Computed values

| Formula | System | Functional | Remark | Nuclear quadrupole coupling constant C_Q of ¹⁷O [MHz] |
|---|---|---|---|---|
| amorphous In-Ga-Zn-O (In:Ga:Zn = 5:1:6) | O atom (bonded to 2 In, 1 Ga and 1 Zn; 2.69 Å from the defect) at an O vacancy (charge 0; the missing O was bonded to 2 In, 1 Ga and 1 Zn; nearest metals Ga at 1.6 Å, In at 1.8 Å, Zn at 2.3 Å, In at 2.7 Å and In at 3.5 Å) | LAK on r²SCAN geometries | such values missed their lab check; a learned potential made the glass | 3.62 |
| amorphous In-Ga-Zn-O (In:Ga:Zn = 1:1:2) | O atom (bonded to 3 In; to 3 In and 1 Zn without the defect; 3.25 Å from the defect) at interstitial H (charge +1; as a hydroxyl; nearest metals Zn at 2.5 Å, Zn at 2.6 Å, In at 2.7 Å, In at 2.8 Å and Ga at 2.9 Å) | LAK on r²SCAN geometries | such values missed their lab check; a learned potential made the glass; includes a lasting rearrangement of the glass | 3.63 |
| amorphous In-Ga-Zn-O (In:Ga:Zn = 2:1:2) | O atom (bonded to 2 In and 1 Ga at 1.86 to 2.12 Å), defect-free, melt-quenched sample 2 | HSE06 on r²SCAN geometries | such values missed their lab check; a learned potential made the glass | 4.70 |
| amorphous ternary oxide containing indium and gallium in a mole ratio of 3 to 1 | O atom (bonded to 3 In at 2.05 to 2.15 Å), defect-free, melt-quenched sample 1 | LAK on r²SCAN geometries | such values missed their lab check; a learned potential made the glass | 3.01 |